DFT results

r²SCAN+rVV10 run on pristine nickel (111) substrate, surface Ni atom (bonded to 9 Ni; level with the surface's top heavy atom; one of 16 alike) finished: shortest bond length Ni-Ni = 2.44 Å, longest bond length Ni-Ni = 2.45 Å